First-principles data

ordered CuS$_{0.5}$Te$_{0.5}$ (P4mm, tetragonal) by PBE+D3(BJ) => heat of formation -0.09 eV per atom
GaSb, film, in (110) orientation,, with a thickness of about 9 Å by PBEsol+D3 => VBM depth below vacuum 4.44 eV
ordered Ge$_{0.875}$Si$_{0.125}$ (Cmm2, orthorhombic), neutral Va$_{Ge}$ defect (site 4 of 5), germanium-rich, 32 atoms/cell by SevenNet-l3i5 (machine-learned potential) => formation energy E$_{f}$ 1.57 eV
ordered CdS$_{0.625}$Se$_{0.375}$ (P3m1, trigonal), Br$_{S}$ defect (site 3 of 5), 1 in every 15 substituted by DFT-r2SCAN => computed widest band gap in the vicinity of the Fermi level 1.031 eV, computed HOMO-LUMO gap 0.000 eV